{"formula": "TaNbCN", "sg": "Cm", "xc": "PET-MAD-S 1.6 (machine-learned potential)", "isotropic shear modulus μ (Hill approximation) [GPa]": 159.9, "isotropic Young's modulus in the Voigt–Reuss–Hill (VRH) scheme [GPa]": 396.9}
{"formula": "Mg7La", "sg": "P4/mmm", "case": "neutral vacancy on the Mg sublattice (VMg) (site 3 of 4), (001) biaxial strain ε = +2%, 64-atom cell, La-rich limit", "xc": "GGA-PBE", "remark": "doubtful: it includes the strain energy of another functional's geometry", "formation energy [eV]": 0.18}
{"formula": "Zr2CS MAX phase", "sg": "P63/mmc", "case": "(11-20)-oriented surface, 5.1 Å thick", "xc": "GGA-PBE", "work function [eV]": 3.44}
{"formula": "SnSiO4", "sg": "P21212", "case": "(010)-oriented surface, 9.8 Å thick", "xc": "r2SCAN+rVV10", "EA [eV]": 4.93}
{"formula": "TiZr", "case": "(100)-oriented film, thickness ≈ 8 Å, indexed as {11-20} in the underlying hexagonal cell", "xc": "DFT-LDA", "N(E) within ~0.2 eV of EF [states/eV per atom]": 1.396}
{"formula": "Al4P3As", "sg": "Pm", "case": "neutral vacancy on the P sublattice (VP) (site 1 of 3), simulation box of 32 atoms", "xc": "DFT-LDA", "remark": "doubtful: the moment doesn't fit the electron count, so bands are partly filled on this k-mesh", "total spin magnetic moment of the cell [μB]": 0.649, "largest on-site spin moment [μB]": 0.053}
{"formula": "MoGeSi", "sg": "I4mm", "case": "(110) surface, 11.6 Å film", "xc": "GGA-PBE", "N(E) within ~0.2 eV of EF [states/eV per atom]": 0.555}
{"formula": "monoclinic CoGe", "sg": "C2/m", "case": "(100)-oriented surface, 11.3 Å thick", "xc": "r²SCAN", "work function [eV]": 4.52}